{"formula": "Si2N2O", "sg": "Cmc21", "case": "B on Si's site next to interstitial H, charge 0, C1 symmetry, atom: the defect's B, with 3 N as neighbours", "xc": "r²SCAN", "single-atom spring constant k_max along the stiffest direction with all other atoms clamped [eV/Å²]": 37.9, "on-site force constant along the intermediate principal axis (all other atoms fixed) [eV/Å²]": 37.3, "lowest eigenvalue of the single-atom Hessian (all other atoms frozen) [eV/Å²]": 12.1}